When WAs2 [C2/m] (+1% biaxial strain in the (001) plane, other dimensions held) is calculated with CHGNet 0.3.0 (machine-learned potential), the strain energy per atom is 2.617 meV/atom and the mean biaxial stress (tension positive) is 2.380 GPa.